{"formula": "V3Ru2Ir", "sg": "No. 12", "case": "using the V3Co2Ir cell parameters", "xc": "DFT (r2SCAN)", "mean NN distance [Å]": 2.544, "average distance from the Ru site to its 12 nearest neighbors [Å]": 2.587}
{"formula": "CuRh3", "sg": "No. 139", "xc": "HISS", "calculated bandgap [eV]": 0.00}
{"formula": "Ba2GeAl", "sg": "No. 160", "xc": "DFT (r2SCAN)", "formation energy per atom [eV atom⁻¹]": -0.45}
{"formula": "Sc3SeS2", "sg": "No. 71", "xc": "rMS-RPBEl", "V/N [A^3/atom]": 19.0}